## gas-phase dissociative electron attachment e⁻ + InMe2(CH2tBu) → InMe2⁻ + CH2tBu
PBE0-D3(BJ)//ωB97X-D3(BJ) results
remark: not checked against measurements
thermochemical reaction threshold ΔE(0 K): 1.33 eV

## reaction NbO(NH2)3(g) + e⁻ → NbO(NH2)2(g) + NH2⁺(g) + 2e⁻
PBE0-D3(BJ)//ωB97X-D3(BJ) results
remark: not checked against measurements; a structure keeps a stray imaginary mode
thermochemical reaction threshold ΔE(0 K): 15.03 eV

## gas-phase ion-pair formation e⁻ + AlHMe2 → AlMe2⁺ + H⁻ + e⁻
B2GP-PLYP-D3(BJ)//ωB97X-D3(BJ) results
remark: not checked against measurements
thermochemical reaction threshold ΔE(0 K): 9.13 eV

## gas-phase dissociative electron attachment e⁻ + WCl5(OiPr) → WCl4(OiPr)⁻ + Cl
PBE0-D3(BJ)//ωB97X-D3(BJ) results
remark: not checked against measurements
thermochemical reaction threshold ΔE(0 K): -0.33 eV

## reaction CHFI(g) + e⁻ → CFI(g) + H⁻(g)
ωB97M-V//ωB97X-D3(BJ) results
remark: not checked against measurements
thermochemical reaction threshold ΔE(0 K): 2.56 eV

## Cl-atom loss on electron ionization of gaseous SiCl3 (products: SiCl2⁺ + Cl + 2 e⁻)
ωB97M-V//ωB97X-D3(BJ) results
remark: not checked against measurements
thermochemical reaction threshold ΔE(0 K): 12.33 eV

## gas-phase dissociative ionization e⁻ + Si(OH)(OEt)3 → Si(OEt)3 + OH⁺ + 2 e⁻
PBE0-D3(BJ)//ωB97X-D3(BJ) results
remark: not checked against measurements
thermochemical reaction threshold ΔE(0 K): 18.59 eV

## gas-phase dissociative ionization e⁻ + Ti(MeCp)I3 → TiI3⁺ + MeCp + 2 e⁻
ωB97M-V//ωB97X-D3(BJ) results
remark: not checked against measurements
thermochemical reaction threshold ΔE(0 K): 11.78 eV